Computed values

crystal, case, method, remark, result
interstitial H in amorphous In-Zn oxide (In:Zn = 1:3), "153-atom sample no. 3, Fermi level at the conduction band minimum, against ½H2", HSE06 (relaxed in HSE06), a learned potential made the glass; not checked against measurements; the trap may ionise in a larger cell, "most-stable-site formation energy (charge -1, OH plus two adjacent trapped electrons) 0.78 eV"
the gas-phase dissociation MgCl(NMe2) → Mg(NMe2) + Cl, -, B2GP-PLYP-D3(BJ)//ωB97X-D3(BJ), not checked against measurements, energy required to break the bond at T = 0 K 4.75 eV